Q: What does r²SCAN+rVV10 give for the (001) surface of Ag2HgGeTe4 [I-42m]?
A: The surface energy is 0.33 J/m2.

Q: What does r²SCAN give for AlRuO3 (aluminum ruthenium oxide) [Pc, monoclinic]?
A: The magnetization M is 0.00 μB per atom.

Task: estimate the r²SCAN result for GaVO2 [R-3m].
Answer: volumetric mass density 5.64 g cm⁻³, energy above the convex hull of competing phases 146 meV per atom, atomisation energy per atom 5.27 eV per atom and DOS(EF) 0.25 per eV per atom

Q: What does r²SCAN+rVV10 give for PtWSe3 (platinum tungsten selenide) [P21/c, monoclinic]?
A: The average volume per atom is 21.5 Å³/atom.

Q: What does r²SCAN give for intermetallic WTc4 [I4/m, tetragonal]?
A: The E_form is 0.12 eV per atom.

Task: estimate the r²SCAN result for K3(TeO3)I [P3, trigonal].
Answer: average volume per atom 31.6 Å³/atom

Task: estimate the r²SCAN+U result for LiMnF4 (lithium manganese fluoride) [P21/c, monoclinic] (remark: the magnetic order is undecided).
Answer: maximum local magnetic moment 3.28 μB, saturation magnetization 0.71 T and energy by which FM order is favored over the best competing order 0.0 meV per magnetic atom

Task: estimate the GGA-PBEsol result for arsenopyrite-type FeAsTe.
Answer: elastic shear modulus 101.1 GPa and Young modulus 241 GPa